Compound; Symmetry; Case; Functional; Remark; top zone-centre optical mode [cm⁻¹]
InTi3; P63/mmc; at the lattice parameters of Ti3Al; SevenNet-l3i5 (machine-learned potential); without LO-TO splitting; 262
MnCdTe2; R3m; -; DFT-PBE; "not the ground state; without LO-TO splitting"; 177